Computed values

- hydroxylated α-cristobalite SiO2(101) (single silanols, 4.9 OH/nm²), band of the antisymmetric C-H stretch of CH3 bonded to N (mixed with the symmetric C-H stretch of CH3 bonded to C; 2 modes per cell) at the reacting site before the step O-Hf(NEtMe)(OH)2* + H2O → O-Hf(OH)3* + HNEtMe (earlier: Hf(NEtMe)4 binds at O-H and loses NEtMe as HNEtMe, then H2O replaces the grafted group's NEtMe with OH, releasing HNEtMe (twice)), in-plane cell area of 1.6 nm²: rev-vdW-DF2 (remark: not checked against measurements) I_IR per cell (E ⊥ surface) 21 km/mol